Simulation summary

Calculations on Hf4Sc2C7 (I4/mmm) with GGA-PBEsol yield a logarithmic average phonon frequency ω_log of 40.2 meV, a London penetration depth λ_L in the clean limit of 82 nm, a ξ_clean of 3211 nm and a λ × mean-squared phonon energy of 967 meV². With GGA-PBEsol, we obtain for a (2 1 0)-oriented surface of In3Ag (Pm-3m) a surface formation energy of 0.45 J/m². Calculations on MoLiO2 (P-1) (temperature: 300) with Boltzmann equation in PBEsol yield an average lattice thermal conductivity at 300 K from the Boltzmann transport equation (PBEsol) of 5.27 W/m-K, a lattice thermal conductivity along the least conductive direction at 300 K (BTE, PBEsol) of 2.94 W/m-K, a ratio of κ_ph in the most conductive direction to that in the least conductive (300 K, Boltzmann equation, PBEsol) of 2.38, an average fractional linewidth Γ/ω at T = 300 K from the phonon BTE with PBEsol force constants of 4.22 % and a ratio of off-diagonal to total phonon thermal conductivity at 300 K in a PBEsol BTE calculation of 10.67 %. Calculations on SnCsON (Pbca) with r²SCAN yield a ΔH_f of -0.77 eV/atom. Calculations on SnHfO4 (Cmmm) with GGA-PBEsol yield an atomic volume of 12.4 Å³/atom. With r²SCAN, we obtain for Pt2Si (Fm-3m) a ΔH_f of -0.75 eV/atom. As measured, Pt2Si (I4/mmm) has a formation enthalpy of -213 kJ/mol (298 K). With linear response in r²SCAN, we obtain for Na3C4S (Immm) an electron-phonon coupling parameter λ_el-ph of 0.71. Calculations on WSnLi2N4 (Pmn21) with r²SCAN yield a shear modulus of 47.9 GPa and a Young modulus of 121 GPa. Calculations on ZnCa3O (Pm-3m) with r²SCAN yield a net magnetization of 0.00 μB/atom. With r²SCAN, Reuss's bound at 300 K, we obtain for MnYAsO6 (P312) a bulk modulus in the Reuss approximation at T = 300 K from the r2SCAN meta-GGA of 171.5 GPa. Calculations on AlYTeO6 (P-31c) with r²SCAN yield a ρ of 5.30 g cm⁻³, a formation energy with respect to competing phases of -14 meV/atom and a cohesion energy of 5.60 eV/atom. With G0W0@r²SCAN, with spin-orbit coupling where it matters, averaged at 300 K, over all directions, we obtain for Ga2SiPo (I-42d) (start: r²SCAN, carriers: holes) an avg. m_h* at the G0W0 level of 0.26 m_e.